Calculated properties

We ran DFT (PBEsol) on the (10-10) surface of Mn5Rh in P-62m (15.1 Å film) (remark: doubtful: the cells may be in different spin or electronic states, so their differences needn't come from the stated change) and found that its electron work function is 4.39 eV.